Calculated properties

Zn(C2H5)2 adsorbed on Mo(110) precovered with 8.0 Cl per nm², 1.12 nm² cell by rev-vdW-DF2 (remark: a rough estimate, and no saddle) → energy to press the molecule through the layer, relative to the gas 0.25 eV
H2 on Al/Rh-terminated RhAl(110) with 8.9 preadsorbed CH3 per nm², 1.01 nm² cell by optB88-vdW//rev-vdW-DF2 (remark: a rough estimate, and no saddle) → energy to press the molecule through the layer, relative to the gas 0.46 eV
Pt(CH3)2(CO)2 on Si-terminated PtSi(011) (cell axes b < a < c) pre-covered with 5.7 I/nm², 1.58 nm² cell by rev-vdW-DF2 (remark: a rough estimate, and no saddle) → energy to press the molecule through the layer, relative to the gas 0.92 eV
H2 adsorbed on a silicon-terminated TaSi2(10-12) slab precovered with 9.2 chlorine atoms per nm², 1.53 nm² cell by rev-vdW-DF2 (remark: may include a further rebuilding of the surface; the layer is metastable; a rough estimate, and no saddle) → energy to press the molecule through the layer, relative to the gas 0.65 eV
AlH(CH3)2 on Al/Co-terminated CoAl(110) with 6.6 preadsorbed CH3 per nm², 0.91 nm² cell by r2SCAN+rVV10//rev-vdW-DF2 (remark: the slab's lower magnetic state isn't used; a rough estimate, and no saddle) → energy to press the molecule through the layer, relative to the gas 0.25 eV
MoF5 adsorbed on Si-terminated tetragonal MoSi2(112) precovered with 6.5 CH3 per nm², 1.24 nm² cell by RPBE//rev-vdW-DF2 (remark: the layer has a lower arrangement that the search missed; may include a further rebuilding of the surface; a rough estimate, and no saddle) → energy to press the molecule through the layer, relative to the gas 1.52 eV
Al(C2H5)3 adsorbed on Al-terminated RuAl(100) precovered with 2.5 Me-amd per nm², 1.61 nm² cell, Me-amd: N,N'-dimethylacetamidinate by rev-vdW-DF2 (remark: a rough estimate, and no saddle; the path's top lies elsewhere) → energy to press the molecule through the layer, relative to the gas 0.25 eV
Si2H6 adsorbed on Si-terminated C54-TiSi2(111) precovered with 3.9 (Cp) per nm², 1.82 nm² cell by rev-vdW-DF2 (remark: the layer has a lower arrangement that the search missed; a rough estimate, and no saddle) → energy to press the molecule through the layer, relative to the gas 0.69 eV
SiH2Cl2(ads) on (Co,Si)-terminated CoSi(100) with Cl preadsorbed at 8.5 nm⁻², 1.17 nm² cell by rev-vdW-DF2 (remark: a rough estimate, and no saddle) → energy to press the molecule through the layer, relative to the gas 0.86 eV
TiF4 on Al-terminated Al3Ti(110) with a preadsorbed CH3 density of 7.1 × 10¹⁴ cm⁻², 1.4 nm² cell by rev-vdW-DF2 (remark: the layer has a lower arrangement that the search missed; the search may have missed a lower arrangement of the layer; the layer is metastable; a rough estimate, and no saddle) → energy to press the molecule through the layer, relative to the gas 0.47 eV
Si2H6 adsorbed on Si-terminated Mo3Si(110) precovered with 7.4 Br per nm², 1.35 nm² cell by RPBE//rev-vdW-DF2 (remark: a rough estimate, and no saddle; the path's top lies elsewhere) → energy to press the molecule through the layer, relative to the gas 2.06 eV